Task: estimate the LAK on r²SCAN geometries result for an In atom (bonded to 5 O; to 4 O without the defect; 2.86 Å from the defect) at interstitial H (charge -1; as a hydroxyl; nearest metals Ga at 2.3 Å, Ga at 2.6 Å, In at 2.9 Å, Ga at 2.9 Å and Zn at 3.0 Å) in amorphous InGaZnO4 (cooled at 270 K/ps) (remark: such values missed their lab check, which had only other elements; a learned potential made the glass; metals trap two of the electrons, and in HSE06 such forms are almost never as stable as charge +1; includes a lasting rearrangement of the glass).
Answer: C_Q (e²qQ/h) of ¹¹⁵In 192 MHz